α-cristobalite SiO2(101) with 4.9 single silanols per nm², reaction O-SiMe3* + O3 → O-SiMe2(OOOMe)* (oxidant's insertion; following O-H* + SiMe3(NMe2) → O-SiMe3* + HNMe2; the grafted Si is bonded to one O of the surface), 1.63 nm² cell by r2SCAN+rVV10 (remark: not checked against measurements) => energy of adsorption before reaction, with negative values for bound states -0.36 eV, reaction energy ΔE, separated reactants → product -3.14 eV, energy change from the separated reactants to the product, at the best site located -3.25 eV